MgPSe2S in C2/m by HSE06+D3 → heat of formation -0.79 eV per atom
Fe4O5 in Cmcm by r²SCAN → heat of formation -1.50 eV per atom